Computed values

1. BaCa2LaAg4 (R-3m), neutral Ca-on-La antisite, 32-atom cell, from the pure elements: MACE-MPA-0 (machine-learned potential) energy of formation 0.07 eV
2. W2N (P63/mmc), neutral N vacancy, 24-atom cell, W-rich: DFT-HSE06 (remark: doubtful: it includes the strain energy of another functional's geometry) energy of formation 2.97 eV